First-principles data

PtPd (P63/mmc, No. 194), using the PtAu cell parameters / PBEsol / DOS within ~0.2 eV of EF 2.056 states/eV per atom / Fermi-surface average of vF 2.767 10⁵ m/s / polarization-averaged intraband plasma energy 5.913 eV / ħω_p,ab 6.657 eV / ωp ∥ c 4.032 eV / (ρλ)_avg over directions 5.012 10⁻¹⁶ Ω m²
Sn3Pb3Si2 (P3m1, No. 156), +1% equibiaxial strain in (0001), other strain components zero / HSE06 / DOS within ~0.2 eV of EF 0.139 states/eV per atom / E_strained − E_unstrained 2.121 meV per atom / half-trace of the in-plane stress tensor (compression negative) 1.006 GPa
MgMoNi2C (P4/mmm, No. 123), using the MgFeNi2C cell parameters / r2SCAN / DOS within ~0.2 eV of EF 0.586 states/eV per atom / spin polarization near the Fermi level -58.23 % / largest atomic spin magnetic moment 0.407 μB
ScGeS (P4/nmm, No. 129) / AM05+U / DOS within ~0.2 eV of EF 0.328 states/eV per atom
NiAs-type PtSn (P63/mmc, No. 194), +1.5% equibiaxial strain in (0001), other strain components zero / HISS / DOS within ~0.2 eV of EF 0.293 states/eV per atom / Fermi-surface average of vF 13.10 10⁵ m/s / E_strained − E_unstrained 9.374 meV per atom / half-trace of the in-plane stress tensor (compression negative) 4.923 GPa
Pt5In (P-62m, No. 189), (0001) biaxial strain, ε = -0.8% / PBEsol / DOS within ~0.2 eV of EF 1.075 states/eV per atom / E_strained − E_unstrained 2.136 meV per atom / half-trace of the in-plane stress tensor (compression negative) -2.624 GPa
La3GaO (Pm-3m, No. 221) / sX-LDA / DOS within ~0.2 eV of EF 0.375 states/eV per atom
CuGeAsTe (R3m, No. 160) / r2SCAN+SOC / DOS within ~0.2 eV of EF 0.252 states/eV per atom / Fermi-surface average of vF 4.059 10⁵ m/s